Simulation summary

HSE06 + spin-orbit coupling gives electrons in Ge4SeS3 (space group P-1) a thermopower at 600 K for a doping level of 1e+18 cm⁻³ of -660 uV/K, a thermopower at 600 K for a doping level of 1e+19 cm⁻³ of -462 uV/K, a thermopower at 600 K for a doping level of 1e+20 cm⁻³ of -266 uV/K and a thermopower at 600 K for a doping level of 1e+21 cm⁻³ of -90 uV/K.
r2SCAN + spin-orbit coupling gives p-type carriers in triclinic AuN2Te (space group P-1) (remark: The undoped crystal's own electrons and holes change the coefficient by 10 μV/K or more up to 10¹⁸ per cm³ at 600 K and up to 10¹⁹ at 900 K, and the second set's often at heavier doping and lower temperature too. Those values hang on the gap, and on giving electrons and holes the same relaxation time. r2SCAN usually makes a gap too narrow. HSE06 gives these bands a gap of 1.13 eV) a thermopower at 600 K for a doping level of 1e+18 cm⁻³ of 585 uV/K, a thermopower at 600 K for a doping level of 1e+19 cm⁻³ of 400 uV/K, a thermopower at 600 K for a doping level of 1e+20 cm⁻³ of 204 uV/K and a thermopower at 600 K for a doping level of 1e+21 cm⁻³ of 52 uV/K.